{"compound": "FeNbMoO6", "space_group": "P42nm", "method": "r2SCAN+U", "ΔE to next VB (same spin) [eV]": 0.00}
{"compound": "Fe6Co2N", "space_group": "#139", "method": "r2SCAN meta-GGA", "optical absorption per unit volume of a small spherical particle in water between 400 and 700 nm [μm²/μm³]": 13, "optical absorption per unit volume of a small spherical particle in water between 700 and 1350 nm [μm²/μm³]": 4.6}
{"compound": "RhAu2Zn6", "space_group": "C2/m", "method": "r2SCAN meta-GGA", "shear modulus [GPa]": 38.9, "E [GPa]": 107, "Poisson's ratio σ": 0.37, "crystallographic density Dx [g/cm3]": 11.3, "bulk modulus B [GPa]": 135, "universal elastic anisotropy index": 4.9}
{"compound": "Cs3SrPb2Cl9", "space_group": "#164", "method": "HSE06 hybrid DFT", "computed Eg [eV]": 4.18}
{"compound": "Zn5In", "space_group": "#123", "method": "r2SCAN meta-GGA", "Zn 3d contribution to N(EF) in states per eV per Zn atom": 0.007, "In 5s contribution to N(EF) in states per eV per In atom": 0.089, "In 5p contribution to N(EF) in states per eV per In atom": 0.27}
{"compound": "iron tetraboride", "space_group": "#58", "method": "r2SCAN meta-GGA", "mean atoms-in-molecules (AIM) basin volume for Fe [Å^3]": 8.0, "mean atoms-in-molecules (AIM) basin volume for B [Å^3]": 6.9}
{"compound": "Mg2Ag7Sn2Sb", "space_group": "#65", "method": "r2SCAN meta-GGA", "mean atoms-in-molecules (AIM) basin volume for Mg [Å^3]": 6.7, "mean atoms-in-molecules (AIM) basin volume for Ag [Å^3]": 21.4, "mean atoms-in-molecules (AIM) basin volume for Sn [Å^3]": 28.1, "mean atoms-in-molecules (AIM) basin volume for Sb [Å^3]": 23.5}
{"compound": "Ni8Ge2Sb", "space_group": "#12", "method": "r2SCAN meta-GGA", "L*": 77, "redness (a*)": 0.00, "b* coordinate in CIELAB colour space": 7, "chroma in the CIE L*a*b* colour space": 7}
{"compound": "La3PdAg2", "space_group": "#65", "method": "r2SCAN meta-GGA", "remark": "metallic, and in good metals electrons carry most of the heat", "bulk modulus divided by modulus of rigidity": 4.11, "P-wave velocity VP [km/s]": 3.22, "vt [km/s]": 1.38, "average acoustic velocity [km/s]": 1.56, "Debye temperature [K]": 156, "minimum lattice thermal conductivity [W/m-K]": 0.37}
{"compound": "BaZn2(AsO4)2", "space_group": "P21/c", "method": "r2SCAN meta-GGA", "44 component of the elastic stiffness tensor in Voigt notation [GPa]": 25.7, "55 component of the elastic stiffness tensor in Voigt notation [GPa]": 14.8, "66 component of the elastic stiffness tensor in Voigt notation [GPa]": 26.3, "15 component of the elastic stiffness tensor in Voigt notation [GPa]": -3.9, "25 component of the elastic stiffness tensor in Voigt notation [GPa]": -1.5, "35 component of the elastic stiffness tensor in Voigt notation [GPa]": 5.0}
{"compound": "K2Tl3Br5", "space_group": "#12", "method": "r2SCAN+rVV10", "EFG Vzz (K) [×10²¹ V/m²]": -0.178, "asymmetry parameter η of the K EFG tensor": 0.68, "magnitude of the K quadrupole coupling constant [MHz]": 0.260, "highest-frequency K NQR line [MHz]": 0.140}
{"compound": "Mg2Ni4Ga3", "space_group": "#64", "method": "r2SCAN meta-GGA", "width of the photon-energy range with hyperbolic dispersion [eV]": 0.00, "avg. Im ε_inter for λ from 800 to 2500 nm": 49}
{"compound": "C11H11NO5", "space_group": "#2", "method": "r2SCAN+rVV10", "average Bader charge of C [e]": 0.24, "average Bader charge of H [e]": 0.14, "average Bader charge of O [e]": -0.91, "average Bader charge of N [e]": 0.35}
{"compound": "MgZrPt2Bi2", "space_group": "#122", "method": "r2SCAN meta-GGA", "real part of the dielectric function at 633 nm": 18, "imaginary relative permittivity (2nk) at 633 nm": 19}
{"compound": "Cs4CuGe2O7", "space_group": "#2", "method": "r2SCAN meta-GGA", "convex hull distance ΔE_hull [meV/atom]": 11, "cohesive energy per atom [eV atom⁻¹]": 4.17, "crystallographic density Dx [g/cm3]": 4.59}
{"compound": "AgBiSnSe4", "space_group": "#74", "method": "r2SCAN+rVV10", "reflectance (λ = 450 nm) [%]": 40, "reflectance (λ = 550 nm) [%]": 36, "reflectance (λ = 633 nm) [%]": 32, "reflectance (λ = 650 nm) [%]": 31}